Simulation summary

Task: estimate the r²SCAN result for Cu2 La1 Mg1 [#225] (+3.6% biaxial strain in (111), no Poisson relaxation).
Answer: electronic density of states near the Fermi level (within about 0.2 eV) 0.735 states/eV per atom, average vF 4.271 10⁵ m/s and average in-plane stress (σxx + σyy)/2 (tensile > 0) 3.653 GPa